Simulation summary

Q: What does PET-MAD-S 1.6 (machine-learned potential) give for In$_2$MoO$_6$ (#136)?
A: The V/N is 12 Å^3/atom.

Q: What does HSE06 give for the HfWO$_4$(001) surface (#4) (film 10.3 angstroms in thickness)?
A: The computed minimum direct band gap is 0.198 eV.

Task: estimate the PBEsol result for the Hg$_2$STe(11$\bar{2}$0) surface (#160) (film 6.6 angstroms in thickness).
Answer: ionization potential 5.2 eV

Task: estimate the PBEsol result for TiGeSi2O8 (C2).
Answer: static dielectric constant 5

Q: What does RPBE give for the YSc$_2$InN$_4$(100) surface (#119) (film 6.9 angstroms in thickness) (remark: doubtful: it includes the strain energy of another functional's geometry)?
A: The surface energy γ is 0.8 J/m^2.

Task: estimate the PBEsol result for SrCaGaTaO6 (I-4).
Answer: highest zone-center phonon frequency of the computed cell 835.3 1/cm

Task: estimate the r²SCAN result for ordered GeS0.25Se0.25Te0.5 (Pm) (remark: doubtful: it includes the strain energy of another functional's geometry).
Answer: E$_{form}$ -0.1 eV per atom

Task: estimate the PET-OMat-S (machine-learned potential) result for the TiGeSi(010) surface (#43) (film 6.5 angstroms in thickness).
Answer: surface energy γ 1.5 J/m^2